ωB97X-D3(BJ) run on gaseous AlCl2(NH3)⁻, singlet, in loosely held pieces, anion of: amminedichloroaluminium finished: closest Al-Cl distance = 2.280 angstrom, aluminum–nitrogen distance = 4.607 angstrom
ωB97X-D3(BJ) run on gaseous AlCl3(NMe3)⁻, doublet, in loosely held pieces, anion of: trichloro(trimethylamine)aluminium finished: closest Al-Cl distance = 2.171 angstrom, aluminum–nitrogen distance = 1.810 angstrom
PBE0-D3(BJ) run on gaseous AlCl3(OH2) finished: minimum Al-Cl distance from the central atom to a ligand = 2.090 angstrom, maximum Al-Cl distance between the central atom and its ligands = 2.111 angstrom, interatomic distance between the central aluminum atom and the oxygen atom of the ligand = 1.946 angstrom, IAO charge on the central Al = 1.02 e, Q_Bader of the central Al = 2.45 e
ωB97X-D3(BJ) run on gaseous AlCl2(NH2)⁻, doublet, anion of: amidodichloroaluminium finished: shortest Al–Cl bond length (central atom to ligand) = 2.215 angstrom, longest Al(center)–Cl(ligand) distance = 2.225 angstrom, aluminum–nitrogen distance = 1.831 angstrom, Cl–Al–Cl angle = 108 °, θ_min(Cl–Al–N) = 105 °, widest Cl–Al–N angle = 111 °
ωB97X-D3(BJ) run on gaseous AlCl2(OH2)⁻, singlet, in loosely held pieces, anion of: aquadichloroaluminium finished: closest Al-Cl distance = 2.288 angstrom, aluminum–oxygen distance = 4.379 angstrom